When Mo(CO)6 adsorbed on a full inhibitor layer of butanethiol (bound by BuSH → C4H9S* + ½ H2; 5.6 per nm²), less one molecule per cell, on bare TiN(100) slab (1.78 nm² of surface per supercell) is calculated with r²SCAN+rVV10 (remark: the reference layer relaxed to a lower form), the nearest-neighbor distance from the molecule's O to inhibitor H is 2.43 Å, the z(Mo, precursor) − z(top heavy atom, undisturbed layer) is 2.5 Å and the net Bader charge of the adsorbed molecule is -0.02 e.

We ran r²SCAN+rVV10 on Mo(CO)6 adsorbed on a full inhibitor layer of (dimethylamino)dimethyl(octyl)silane (bound by SiMe2(nOct)(NMe2) → SiC12H28N* + ½ H2; 2.6 per nm²) on clean molybdenum (110) surface (1.54 nm² of surface per supercell) and found that its nearest-neighbor distance from the molecule's O to inhibitor H is 2.51 Å, its z(Mo, precursor) − z(top heavy atom, undisturbed layer) is 0.5 Å and its net Bader charge of the adsorbed molecule is -0.12 e.

We ran r²SCAN+rVV10 on RuO4 adsorbed on a full inhibitor layer of (dimethylamino)dimethyl(octyl)silane (bound by SiMe2(nOct)(NMe2) + H* → SiC10H23* + C2H7N; 2.8 per nm²), less one molecule per cell, on amorphous SiO2 surface with an OH density of 4.1 nm⁻² (1.45 nm² of surface per supercell) (remark: a better pose may have been missed; one patch of a glass that a learned potential made; the reference layer relaxed to a lower form; the slab has a lower form) and found that its nearest-neighbor distance from the molecule's O to inhibitor H is 2.40 Å, its z(Ru, precursor) − z(top heavy atom, undisturbed layer) is -3.4 Å and its net Bader charge of the adsorbed molecule is -0.06 e.

We ran r²SCAN+rVV10 on tricarbonyl(trimethylenemethane)ruthenium adsorbed on a full inhibitor layer of (dimethylamino)trimethylsilane (bound by SiMe3(NMe2) → SiC5H14N* + ½ H2; 2.0 per nm²) on bare Rh(111) (0.99 nm² cell) (remark: r2SCAN+rVV10's magnetism here may be an artefact) and found that its nearest-neighbor distance from the molecule's O to inhibitor H is 2.54 Å, its z(Ru, precursor) − z(top heavy atom, undisturbed layer) is 1.2 Å and its net Bader charge of the adsorbed molecule is -0.04 e.

When dicarbonyl(cyclopentadienyl)cobalt adsorbed on a full inhibitor layer of butanethiol (bound by BuSH → C4H9S* + ½ H2; 6.1 per nm²), less one molecule per cell, on clean copper (111) surface (1.48 nm² of surface per supercell) is calculated with r²SCAN+rVV10, the nearest-neighbor distance from the molecule's O to inhibitor H is 2.57 Å, the z(Co, precursor) − z(top heavy atom, undisturbed layer) is 1.6 Å and the net Bader charge of the adsorbed molecule is 0.00 e.

We ran r²SCAN+rVV10 on Mo(CO)6 adsorbed on a full inhibitor layer of 1-octanethiol (bound by OctSH → C8H17S* + ½ H2; 6.1 per nm²) on clean tungsten (110) surface (1.48 nm² of surface per supercell) and found that its nearest-neighbor distance from the molecule's O to inhibitor H is 2.67 Å, its z(Mo, precursor) − z(top heavy atom, undisturbed layer) is 4.3 Å and its net Bader charge of the adsorbed molecule is -0.03 e.

We ran r²SCAN+rVV10 on dicobalt hexacarbonyl tert-butylacetylene adsorbed on a full inhibitor layer of butanethiol (bound by BuSH → C4H9S* + ½ H2; 5.7 per nm²), less one molecule per cell, on clean ruthenium (0001) surface (1.57 nm² of surface per supercell) and found that its nearest-neighbor distance from the molecule's O to inhibitor H is 2.49 Å and its net Bader charge of the adsorbed molecule is -0.25 e.

When tricarbonyl(trimethylenemethane)ruthenium adsorbed on a full inhibitor layer of butylphosphonic acid (bound by BuPO3H2 + OH* → PC4H10O3* + H2O; 3.8 per nm²), less one molecule per cell, on disordered RuO2 layer on Ru(0001), with 3.8 OH per nm² (a model of ruthenium's native oxide) (1.57 nm² cell) is calculated with r²SCAN+rVV10 (remark: one patch of a glass that a learned potential made; the reference layer relaxed to a lower form), the nearest-neighbor distance from the molecule's O to inhibitor H is 2.55 Å, the z(Ru, precursor) − z(top heavy atom, undisturbed layer) is 0.4 Å and the net Bader charge of the adsorbed molecule is -0.01 e.